Compound	Space group	Case	Functional	Calculated widest gap near the Fermi level [eV]	Calculated gap between filled and empty levels [eV]
HAlO2	Pa-3	N substituting for O, 1 in 16	r2SCAN meta-GGA	3.993	1.999